At the LDA level, the (1 0 0) surface of Ca2Mg5Y [I4/mmm] (8.0 Å thick film) (remark: doubtful) shows a density of states N(E) averaged over approximately E_F ± 0.2 eV of 0.832 states/eV per atom.

At the HSE06 level, the (0 1 0) surface of AuCuSn3 [P-1] (13.8 Å thick film) shows a density of states N(E) averaged over approximately E_F ± 0.2 eV of 0.378 states/eV per atom.

At the r²SCAN level, a (001) film of MgLa3Al (film thickness ca. 11 Å, Miller indices {110} in the underlying tetragonal lattice, Lu substitution at the outermost La positions) shows a density of states N(E) averaged over approximately E_F ± 0.2 eV of 0.925 states/eV per atom.

According to r2SCAN+rVV10, the (0001) surface of V3Ru2Fe2 [R-3m] (17.7 Å thick film) (remark: doubtful) has a density of states N(E) averaged over approximately E_F ± 0.2 eV of 0.699 states/eV per atom, a DOS spin polarization near E_F of -3.90 % and a maximum local spin moment of 2.868 μ_B.